Simulation summary

Crystal, Symmetry, System, Functional, Remark, Result
ordered Hf₀.₅Zr₀.₅O₂, "Pc, no. 7", "Sr_{Hf}–Al_{Zr} complex, atomically ordered alloy", PBE0, the host may rearrange around Al_Zr–Sr_Hf(0); the host may rearrange around Al_Zr–Sr_Hf(-1), (0/−1) CTL above the VBM 1.65 eV
CaB₄S₇, "Pmn2₁, no. 31", point defect Hᵢ, r2SCAN with HSE06 band edges, -, (+1/−1) CTL above the VBM 1.81 eV; (+1/−1) CTL below the CBM 1.97 eV
monoclinic zirconium dioxide, -, V_{O}–Hf_{Zr} complex, PBE0, -, (+2/+1) CTL above the VBM 4.09 eV; (+1/0) CTL above the VBM 4.40 eV; (0/−1) CTL above the VBM 5.39 eV
monoclinic hafnia, "P2₁/c, no. 14", V_{O}–V_{Hf} complex, r2SCAN, v_Hf–v_O(-4) may not be converged, (−3/−4) CTL above the VBM 4.87 eV
hexagonal barium aluminate, "P6₃, no. 173", "point defect Cl_{O}, 6c site (0.18, 0.68, 0.74)", HSE06, -, (+1/−1) CTL above the VBM 4.63 eV; (+1/−1) CTL below the CBM 1.17 eV
stillwellite-type barium borophosphate, -, "point defect V_{O}, at (x, y, z) = (0.96, 0, 1/6), Wyck. 3b", r2SCAN with HSE06 band edges, further charges may be stable, (+2/0) CTL above the VBM 3.60 eV; (+2/0) CTL below the CBM 3.93 eV
BaMg5Bi4, P-3m1, "Li on Mg's site, site 1b at 0 0 0.5", HSE06, -, (0/−1) CTL above the VBM 0.00 eV; (0/−1) CTL below the CBM 0.59 eV
silicon diselenide, "P2₁/c, no. 14", "point defect V_{Se}, Wyck. 4e, frac. coords [0.16, 0.03, 0.2]", r2SCAN+rVV10 with HSE06 band edges, further charges may be stable, (+2/0) CTL above the VBM 0.24 eV; (+2/0) CTL below the CBM 2.85 eV
InAl₂As₃, "Cc, no. 9", point defect Mg_{In}, HSE06, -, (0/−1) CTL above the VBM 0.04 eV; (0/−1) CTL below the CBM 1.99 eV
tellurium, "R-3, no. 148", point defect N_{Te}, HSE06, -, (0/−1) CTL above the VBM 0.00 eV; (0/−1) CTL below the CBM 0.89 eV
Mg₂GaSbN₄, "Pmn2₁, no. 31", point defect Hᵢ, HSE06, -, (+1/0) CTL above the VBM 2.61 eV; (+1/0) CTL below the CBM 0.03 eV
zinc-blende ZnSe, -, Al_{Zn}–Al_{Zn} complex, r2SCAN, at or just beyond a band edge in HSE06, (+2/0) CTL above the VBM 2.06 eV
low quartz (silica), -, S_{O}–Mg_{Si} complex, r2SCAN, -, (+2/0) CTL above the VBM 1.70 eV; (0/−1) CTL above the VBM 2.94 eV; (−1/−2) CTL above the VBM 3.61 eV
YCuOSe, "P4/nmm, no. 129", point defect Y_{Cu}, HSE06, -, (+2/+1) CTL above the VBM 1.38 eV; (+2/+1) CTL below the CBM 1.05 eV; (+1/0) CTL above the VBM 1.59 eV; (+1/0) CTL below the CBM 0.84 eV; (0/−1) CTL above the VBM 2.13 eV; (0/−1) CTL below the CBM 0.29 eV
4H-SiC, P63mc, interstitial F, r2SCAN, -, (+1/−1) CTL above the VBM 0.50 eV
Sr₂Sn, "Pnma, no. 62", point defect Sb_{Sn}, HSE06, -, (+1/0) CTL above the VBM 0.59 eV; (+1/0) CTL below the CBM 0.00 eV
BaAs₂, "Pc, no. 7", "point defect Si_{As}, 2a position with (x, y, z) = (0.11, 0.49, 0.24)", r2SCAN+rVV10 with HSE06 band edges, -, (0/−1) CTL above the VBM 0.03 eV; (0/−1) CTL below the CBM 0.79 eV
MgSn2O3, Pnma, Li on Mg's site, HSE06, -, (0/−1) CTL above the VBM 0.04 eV; (0/−1) CTL below the CBM 1.59 eV
chalcopyrite-type CuPN₂, -, point defect O_{N}, HSE06, -, (+1/−1) CTL above the VBM 2.10 eV; (+1/−1) CTL below the CBM 1.19 eV
TiGeO₄, "Cmmm, no. 65", vanadium at the Ti position, HSE06, -, (+1/0) CTL above the VBM 1.18 eV; (+1/0) CTL below the CBM 1.72 eV; (0/−1) CTL above the VBM 2.10 eV; (0/−1) CTL below the CBM 0.80 eV
Tb3Cu3Sb4, I-43d, Mg on Tb's site, HSE06, 4f levels left out, (0/−1) CTL above the VBM 0.01 eV; (0/−1) CTL below the CBM 0.56 eV
fluorite calcium fluoride, -, V_{Ca}–O_{F} complex, PBE0, O_F–v_Ca(+1) can rearrange into a lower defect; the host may rearrange around O_F–v_Ca(+1); O_F–v_Ca can rearrange into a lower defect, (+2/+1) CTL above the VBM 1.08 eV
h-BN, P63/mmc, Sb on B's site, DD-RSH-CAM, -, (+2/+1) CTL above the VBM 1.19 eV; (+2/+1) CTL below the CBM 5.55 eV; (+1/0) CTL above the VBM 1.35 eV; (+1/0) CTL below the CBM 5.38 eV; (0/−2) CTL above the VBM 5.65 eV; (0/−2) CTL below the CBM 1.09 eV
Lu₅GaS₉, "P-1, no. 2", point defect Si_{Ga}, r2SCAN with HSE06 band edges, -, (+1/0) CTL above the VBM 2.71 eV; (+1/0) CTL below the CBM 0.05 eV